1. HfSSe in P63mc: rev-vdW-DF2 energy of formation -1.53 eV/atom